the monoclinic CdIn₃₅Bi₃₅O (001) surface (Pm, monoclinic) was studied in the study of a molecule's splitting in DFT (r2SCAN, on a path from the gas that only a learned potential relaxed) (remark: on the second side of (001)), where its barrier to splitting gaseous H2O in r2SCAN equals 0.00 eV. Within r2SCAN meta-GGA, the (10-10) surface of Nb3C2As (P63/mmc) (remark: on (10−10)) is found to have a barrier to splitting gaseous H2O in r2SCAN of 0.00 eV. Within r2SCAN meta-GGA, the skutterudite BaFe₄Sb₁₂ (100) surface (remark: on the BaSb4 side of (100), O next to Ba, H to Ba and Sb) is found to have a barrier to splitting gaseous H2O in r2SCAN of 0.36 eV, a barrier to splitting adsorbed H2O in r2SCAN of 1.06 eV and a transition-state energy for splitting H2O in r2SCAN of 0.36 eV. the monoclinic V₅S₈ (001) surface (C2/m, monoclinic) was studied in r2SCAN meta-GGA (remark: on the first side of (001), O next to V, H to S), where its barrier to splitting gaseous H2O in r2SCAN equals 0.23 eV, its barrier to splitting adsorbed H2O in r2SCAN equals 0.77 eV, its transition-state energy for splitting H2O in r2SCAN equals 0.23 eV and its energy of H2O's fragments side by side in r2SCAN equals -0.20 eV.